Calculations on CrAu3 [P63/mmc] (↑↓↑↓ spin order) with rMS-RPBEl yield a total magnetic moment per atom of 0.00 μB/atom.
Calculations on RuNiAu5Al [Pmm2] with LAK yield a R at 589 nm of 60.91 %, an index of refraction at 589 nm of 3.084, a 589 nm extinction coefficient of 3.857, an index of refraction at 193 nm of 1.477 and a 193 nm extinction coefficient of 1.750.
With vdW-DF2, we obtain for LaHAt2 [R3m] a volume of 35.3 Å³ per atom.
With DFT-PBEsol, we obtain for RuCo3GeSi3 [R3] a total magnetic moment per atom of 0.11 μB/atom.
With rVV10, we obtain for NbTiMoS6 [P3m1] (-1% isotropic strain within the (0001) plane) a volume of 19.0 Å³ per atom.
With DFT (r2SCAN), we obtain for CuPtNi2Al2 [Amm2] a volume of 12.5 Å³ per atom.
With TM, we obtain for tantalum monoboride (TaB) [Cmcm] a DOS within ~0.2 eV of EF of 0.211 states/eV per atom and a mean Fermi speed of 6.567 10⁵ m/s.
With r2SCAN+SOC, we obtain for HfRh4Zn2Si [P4/mmm] a DOS within ~0.2 eV of EF of 0.205 states/eV per atom.
Calculations on Rh8Ir [I4/mmm] (at p = 4 GPa) with PBEsol+DMFT yield a maximum dynamically screened moment of a d shell in the paramagnetic state of 0.111 μ_B, a max. d-shell μ_inst of 1.316 μ_B and a quasiparticle mass renormalisation of 1.182.
Calculations on Cd3ZnS2Te2 [R3m] (+0.5% isotropic strain within the (0001) plane) with Stillinger-Weber (force field) yield a volume of 28.0 Å³ per atom.
With SCAN+rVV10, we obtain for Fe3Co3Pt2 [P4mm] a theoretical VBM–CBM gap of 0.00 eV.
With hybrid DFT (HSE06), we obtain for ZrSn5N8 [R-3m] a theoretical VBM–CBM gap of 1.77 eV.
Calculations on HfRuGe [Pnma] with DFT (r2SCAN) yield a maximum distance from Ru to its first-shell neighbors of 2.526 Å.
Calculations on cotunnite-type cadmium fluoride (in the unit cell of CaF2) with DFT-PBEsol (remark: doubtful) yield a reciprocal of the direction-averaged inverse hole effective mass of 5.080 m_0.
With HSE12s, we obtain for C2H12Ga2N2 [P21/c] (at p = 1.5 GPa) a theoretical direct gap Eg,dir of 6.030 eV.
With SevenNet-0 (machine-learned potential), we obtain for Hf2FeCoNi2GaAl [Pmm2] a lowest optical phonon frequency at Γ (imaginary shown as negative) of 23.96 cm⁻¹.
With vdW-DF-cx, we obtain for BaAg2AlTe4 [I-42m] (remark: doubtful: it includes the strain energy of another functional's geometry) a formation energy per atom of -0.59 eV atom⁻¹.
Calculations on LiTi2C [R-3m] with DFT-PBEsol yield a formation energy per atom of -0.38 eV atom⁻¹.
Calculations on InSnO3 [P-31m] (-0.8% isotropic strain within the (0001) plane) with DFT (r2SCAN) yield a cell parameter a of 5.446 Å, a c-axis length of 6.645 Å, a calculated density of 5.478 g cm⁻³, a mean distance to the closest neighbouring atom of 2.017 Å, a shortest center-to-vertex distance in the O coordination polyhedron of 1.981 Å and a maximum distance from O to its first-shell neighbors of 2.160 Å.
Calculations on TaPt6Ge [P4/mmm] with DFT-PBEsol yield a formation energy per atom of -0.47 eV atom⁻¹.
Calculations on In4Ga2P3As3 [P3m1] with PET-OMAD-S (machine-learned potential) yield a volume of 25.0 Å³ per atom.
Calculations on CuSnZn2O4 [Imm2] with rev-vdW-DF2 yield a DOS within ~0.2 eV of EF of 0.217 states/eV per atom.
Calculations on TiZrTaSe6 [P3m1] with DFT (LDA) yield a formation energy per atom of -1.09 eV atom⁻¹.
With MACE-MPA-0 (machine-learned potential), we obtain for CoPdNiSi6 [P3m1] a formation energy per atom of -0.34 eV atom⁻¹.
With r2SCAN+SOC, we obtain for Pb3C [Cmme] a DOS within ~0.2 eV of EF of 0.380 states/eV per atom.
Calculations on sodium thioarsenate (Na3AsS4) [I-43m] with hybrid DFT (HSE06) yield a conduction-band effective mass of 0.58 m_0.
Calculations on WAlSe4 [Cmmm] with r2SCAN+rVV10 yield a volume of 22.1 Å³ per atom.
Calculations on In5NAs2Sb2 [R3m] with MS1 yield a DOS within ~0.2 eV of EF of 0.143 states/eV per atom.
Calculations on Hf2Ti2MoIr3 [I-4m2] with PET-MAD-S 1.6 (machine-learned potential) yield a volume of 16.3 Å³ per atom.
With DFT (r2SCAN), we obtain for HfTa4C3N [Cm] a shortest center-to-vertex distance in the Ta coordination polyhedron of 2.124 Å and a maximum distance from Ta to its first-shell neighbors of 2.257 Å.
Calculations on Ge3Sn6C [R3m] with DFT (r2SCAN) yield a volume of 27.5 Å³ per atom.
Calculations on Hf5Au3 [P4/mmm] with DFT-PBEsol (remark: without LO-TO splitting) yield a highest-frequency Γ mode without LO–TO splitting of 161 cm⁻¹.